Calculated properties

According to DFT (PBEsol), a single W adatom on Ta(110) with 0.25 ML Mn substituted into the top layer (remark: a lower site may have been missed; the clean slab's structure differs between functionals; the added element's arrangement is assumed) has a distance to the nearest Mn atom (at its lowest site) of 2.21 Å, a height above the clean surface's outermost atom (at its lowest site) of 1.19 Å, a Bader charge (at its lowest site) of -0.54 e and a magnitude of its Hirshfeld spin moment (at its lowest site) of 0.01 μB.